DFT results

Q: What does B3LYP-D4/C-PCM give for the third intermediate in the aqueous cleavage of the Ge-Ge bond of Ge(OH)F2-GeH3 (a cluster model of germanium) by HF2⁻ (3 further explicit waters, etchant at 1 mol/L, associative path; at this point: with the bond broken and a new group on the center)?
A: The Ge-Ge distance (bond to the leaving group) is 4.815 Å.